DFT results

monoclinic ordered Hf₀.₅Zr₀.₅O₂ (No. 7), Cr-on-Hf substitution, alloy with ordered site occupancies, energetically preferred defect structure taken separately for each charge / r2SCAN (remark: the supercell may bias an open shell's anisotropy; not checked against measurements) / formation energy shift per percent of tensile biaxial (001) strain, q = -2, at EF = EV: 5 meV/% / strain coefficient of the formation energy for uniaxial stress along [100], tension positive, charge state q = -2, EF = VBM: 29 meV/%
MnP-type NiSi with C substituted on Si sites at the (101) twin boundary, solute on the Si site 2.6 Å away from the interface plane, boundary area of 1.01 nm² per solute atom / r2SCAN (remark: not checked against measurements) / segregation energy E_seg (zero: solute substituting in bulk NiSi, negative: bound): -0.21 eV